First-principles data

Ca₂AuGa [P4/mmm] was studied in PBEsol, where its a-axis lattice constant equals 3.569 Å, its length of lattice vector c equals 7.300 Å, its crystallographic density D_x equals 6.193 g cm⁻³, its mean distance to the closest neighbouring atom equals 3.099 Å and its shortest interatomic distance equals 3.082 Å.
A substitutional Ti impurity at the Ta site (next to 2 Mo, 2 Ta and 4 W) in Ta₃W₃Mo₂ [Amm2] (substituted fraction x = 1/12) was studied in r2SCAN, where its a-axis lattice constant equals 4.526 Å, its length of lattice vector b equals 9.056 Å, its length of lattice vector c equals 6.400 Å, its average bond length at the dopant site (8 nearest neighbors) equals 2.767 Å and its atomic volume change ΔΩ/Ω_0 equals -0.363 %.
A substitutional Mn impurity at the Fe site in La₂FeIn₈ [P4/mmm] (substituted fraction x = 1/4) was studied in r2SCAN (remark: not the ground state), where its a-axis lattice constant equals 4.759 Å, its length of lattice vector c equals 12.41 Å, its average bond length at the dopant site (8 nearest neighbors) equals 2.851 Å and its atomic volume change ΔΩ/Ω_0 equals 0.642 %.
Ca₂LaTaO₆ [R-3] was studied in HSE06, where its a-axis lattice constant equals 5.915 Å and its length of lattice vector c equals 14.28 Å.
Mg₂GeO₄ [Fddd] was studied in HSE06, where its a-axis lattice constant equals 6.020 Å, its length of lattice vector b equals 9.609 Å, its length of lattice vector c equals 10.78 Å, its crystallographic density D_x equals 3.946 g cm⁻³, its mean distance to the closest neighbouring atom equals 1.818 Å and its shortest interatomic distance equals 1.750 Å. Experiment gives Mg2GeO4 (olivine, Pnma) a density of 4.029 g/cm³ (single crystal, 298 K).
Within HSE06, LiYS₂ [I4₁/amd] is found to have an a-axis lattice constant of 5.413 Å, a length of lattice vector c of 11.17 Å, a crystallographic density D_x of 3.245 g cm⁻³, a mean distance to the closest neighbouring atom of 2.708 Å and a shortest interatomic distance of 2.708 Å.
Within r2SCAN, a substitutional Al impurity at the Cd site (site 2 of 2) in Ba₂Cd₂As₃ [C2/m] (substituted fraction x = 1/12) is found to have an a-axis lattice constant of 17.26 Å, a length of lattice vector b of 4.552 Å, a length of lattice vector c of 12.85 Å, an average bond length at the dopant site (4 nearest neighbors) of 2.565 Å and an atomic volume change ΔΩ/Ω_0 of -0.307 %.
Pt₃AuZn₄ [P4/mmm] was studied in r2SCAN, where its a-axis lattice constant equals 2.870 Å, its length of lattice vector c equals 14.12 Å, its crystallographic density D_x equals 14.90 g cm⁻³, its mean distance to the closest neighbouring atom equals 2.665 Å and its shortest interatomic distance equals 2.639 Å.
Ge substituting for Sn in Cu3Sn2Bi [P63/mmc] (1 in 12) was studied in r2SCAN, where its a-axis lattice constant equals 4.207 Å, its length of lattice vector c equals 15.18 Å, its average bond length at the dopant site (6 nearest neighbors) equals 2.632 Å and its atomic volume change ΔΩ/Ω_0 equals -0.903 %.
Within r2SCAN, a substitutional N impurity at the C site (site 2 of 3) in HfTi₃Mo₄C₈ [P-1] (substituted fraction x = 1/24) is found to have an a-axis lattice constant of 5.347 Å, a length of lattice vector b of 5.391 Å, a length of lattice vector c of 6.163 Å, an average bond length at the dopant site (6 nearest neighbors) of 2.259 Å and an atomic volume change ΔΩ/Ω_0 of 0.053 %.
Hf₂VIn [P4/mmm] was studied in r2SCAN, where its a-axis lattice constant equals 3.390 Å and its length of lattice vector c equals 6.848 Å.
Within r2SCAN, Nb₃WMo₂ [Cmmm] is found to have an a-axis lattice constant of 4.543 Å, a length of lattice vector b of 13.73 Å and a length of lattice vector c of 3.215 Å.
A substitutional Bi impurity at the Ta site (next to 6 S) in TaWS₃Se [P1] (substituted fraction x = 1/4) was studied in r²SCAN+D3(BJ), where its a-axis lattice constant equals 3.343 Å, its length of lattice vector b equals 5.852 Å, its length of lattice vector c equals 12.82 Å, its average bond length at the dopant site (6 nearest neighbors) equals 2.658 Å and its atomic volume change ΔΩ/Ω_0 equals 4.596 %.
Within rVV10, Ti substituting for Ta (site 2 of 2) in 4Hb-TaSe2 [P63/mmc] (1 in 12) (remark: doubtful: the cells may be in different spin or electronic states, so their differences needn't come from the stated change) is found to have an a-axis lattice constant of 3.521 Å, a length of lattice vector c of 25.34 Å and an atomic volume change ΔΩ/Ω_0 of 0.398 %.
Within HSE06, Cd₂ZnS₂Te [Imm2] is found to have an a-axis lattice constant of 4.186 Å, a length of lattice vector b of 4.249 Å, a length of lattice vector c of 17.90 Å, a crystallographic density D_x of 5.027 g cm⁻³, a mean distance to the closest neighbouring atom of 2.526 Å and a shortest interatomic distance of 2.426 Å.
Within r2SCAN, a substitutional Ta impurity at the Nb site in NbPO₅ [P4/nmm] (substituted fraction x = 1/4) is found to have an a-axis lattice constant of 6.433 Å, a length of lattice vector c of 4.067 Å, an average bond length at the dopant site (5 nearest neighbors) of 1.944 Å and an atomic volume change ΔΩ/Ω_0 of -0.416 %.